Q: What does TASK give for interstitial-type O defect near the boundary of non-crystalline SiO2 on non-crystalline InGaZnO4 (6.2 Å into the amorphous SiO2 from interface 2, bonded to 1 O + 1 Si at charge 0) (remark: one site in one model; shallow levels aren't counted)?
A: The equilibrium charge state over the entire bandgap of amorphous InGaZnO4 is 0.00 e.